Simulation summary

We ran MACE-MPA-0 (machine-learned potential) on a neutral phosphorus vacancy (VP) (site 2 of 7) in ordered In₀.₈₇₅Al₀.₁₂₅P₀.₈₇₅As₀.₁₂₅ (Pm, no. 6) (32-atom cell, from the pure elements) and found that its formation energy is 1.84 eV.
When Ca₂Cu₃Ga (P6₃/mmc, no. 194) is calculated with HSE, the calculated band gap is 0.00 eV.
We ran MACE-MPA-0 (machine-learned potential) on As₂Hf₆N₁₀Sc₉ (Cm, no. 8) (far pair) and found that its interaction energy of the pair (negative for attraction) is -0.661 eV.
We ran r2SCAN+rVV10 on a neutral iodine vacancy (VI) (site 1 of 2) in CoI₃ (C2/m, no. 12) (32-atom cell) and found that its net spin moment of the cell is 3 μB and its largest spin moment on one atom is 1.461 μB.
When the (11-20) surface of In5N2As2Sb (R3m) (6.0 Å film) is calculated with GGA-PBEsol, the surface energy is 0.41 J/m2.
When PtTa₅W₄ (P4/mmm, no. 123) is calculated with HSE, the density of states within about 0.2 eV of the Fermi level is 0.519 states/eV per atom.
We ran MS0 on a neutral silver-on-palladium antisite (AgPd) (site 1 of 4) in Ag₂FePd₉ (P4/mmm, no. 123) (24-atom cell, from the pure elements) (remark: doubtful: it includes the strain energy of another functional's geometry) and found that its formation energy is 0.46 eV.
We ran r2SCAN+rVV10 on BaBi₂O₆(010) surface (Fddd, no. 70) (6.1 Å film) and found that its surface energy is 0.92 J/m2.